First-principles data

1. Ba(H2PO4)2 (Pccn): r²SCAN ratio of bulk modulus to shear modulus 2.17, v_l 4.43 km s⁻¹, shear wave velocity 2.37 km s⁻¹, v_m 2.64 km s⁻¹, Θ_D 349 K, amorphous limit of the lattice thermal conductivity 1.0 W/(m K)
2. triclinic Cr(SO₄)F (P1̄, no. 2): r²SCAN+U avg. Bader vol. (Cr) 7.6 Å^3, avg. Bader vol. (S) 3.3 Å^3, avg. Bader vol. (O) 14.4 Å^3, avg. Bader vol. (F) 13.2 Å^3
3. orthorhombic Cr₂Fe (Fmmm, no. 69): r²SCAN formation energy 0.23 eV/atom
4. tetragonal Y₃ZrZn₂ (P4/mmm, no. 123): r²SCAN ρλ product along the least favorable axis 23.2 ×10⁻¹⁶ Ω m²
5. hexagonal Ba₃Sr₃AuIn₂ (P6̄2m, no. 189): r²SCAN Fermi-level DOS projected onto Ba 5d orbitals (per eV per Ba atom) 0.40, Fermi-level DOS projected onto Sr 4d orbitals (per eV per Sr atom) 0.35, Fermi-level DOS projected onto Au 5d orbitals (per eV per Au atom) 0.016, Fermi-level DOS projected onto In 5s orbitals (per eV per In atom) 0.021, Fermi-level DOS projected onto In 5p orbitals (per eV per In atom) 0.77
6. Ca2Pt4SnSb3 (P-4m2): r²SCAN C_abs/V of a small sphere in water (400–700 nm) 25 μm²/μm³, C_abs/V of a small sphere in water (700–1350 nm) 7.1 μm²/μm³
7. GdNiP (P63/mmc): r²SCAN mean Bader effective charge Q_B of Gd 1.63 e, mean Bader effective charge Q_B of Ni -0.43 e, mean Bader effective charge Q_B of P -1.21 e
8. monoclinic Zr₄CoNiBi₂ (Pm, no. 6): r²SCAN mean Bader effective charge Q_B of Zr 1.38 e, mean Bader effective charge Q_B of Co -1.53 e, mean Bader effective charge Q_B of Ni -1.54 e, mean Bader effective charge Q_B of Bi -1.23 e
9. trigonal MgAu₂ZnGa (P3m1, no. 156): r²SCAN compression modulus 94 GPa
10. hexagonal CaZnSn (P6₃mc, no. 186): r²SCAN avg. Bader vol. (Ca) 14.4 Å^3, avg. Bader vol. (Zn) 21.2 Å^3, avg. Bader vol. (Sn) 35.1 Å^3
11. CuZr2S4 (Fd-3m): r²SCAN reflectivity (450 nm) 29 %, reflectivity (550 nm) 40 %, reflectivity (633 nm) 37 %, reflectivity (650 nm) 38 %
12. MgPd2Sn (P4/mmm): r²SCAN plasma frequency 7.33 eV, Fermi velocity v_F (rms) 10.6 ×10⁵ m/s, figure of merit ρ_0λ 9.95 ×10⁻¹⁶ Ω m², min. plasma freq. 7.06 eV, maximum plasma frequency 7.83 eV, electrical resistivity times electron mean free path (ρ·λ) for transport along the best axis 9.12 ×10⁻¹⁶ Ω m²
13. tetragonal Mn₂CrAl (P4/mmm, no. 123): r²SCAN magnetization 0.84 T, spin polarization P at the Fermi energy -30 %
14. HfZrMnFe (F-43m): r²SCAN reflectance dip wavelength 600 nm, dip reflectance 39 %
15. hexagonal CuAl (P6̄m2, no. 187): r²SCAN stiffness coefficient c11 194 GPa, stiffness coefficient c12 88.4 GPa, stiffness coefficient c13 76.5 GPa, stiffness coefficient c33 273 GPa, stiffness coefficient c44 59.9 GPa
16. tetragonal HfZr₂Zn₃ (P4/mmm, no. 123): r²SCAN volume 18.1 A^3/atom